We ran HSE06 hybrid DFT on the (100) surface of Pb3S2Se [Immm] (8.4 Å film) and found that its surface energy is 0.23 J/m².
We ran MS0 on an IrRh(100) slab [Pmmn] (12.1 Å film) (remark: doubtful: it includes the strain energy of another functional's geometry) and found that its surface energy is 3.18 J/m².
We ran HSEsol on a MoAl(110) slab [Fd-3m] (4.4 Å film) (remark: doubtful: it includes the strain energy of another functional's geometry) and found that its surface energy is 2.49 J/m².
When the (100) surface of LaPdZnGe2 [I-4m2] (6.3 Å film) is calculated with DFT (PBEsol) (remark: doubtful: the cell's symmetry or starting geometry may have kept it from a lower structure), the surface energy is 1.38 J/m².
We ran HSE06 hybrid DFT on an Ag₆Al(101) slab [I4/mmm] (8.7 Å film) (remark: doubtful: it includes the strain energy of another functional's geometry) and found that its surface energy is 0.94 J/m².
We ran r2SCAN meta-GGA on a Hf₃Ni₂Si₄(110) slab [C2/m] (10.7 Å film) and found that its surface energy is 1.97 J/m².
We ran optB86b-vdW on an Au₄Al₃(110) slab [I4/mmm] (12.2 Å film) (remark: doubtful: it includes the strain energy of another functional's geometry) and found that its surface energy is 0.88 J/m².
When a VMo₄GeSi₂(101) slab [I4/mcm] (8.6 Å film) is calculated with PET-OMat-S (machine-learned potential), the surface energy is 2.03 J/m².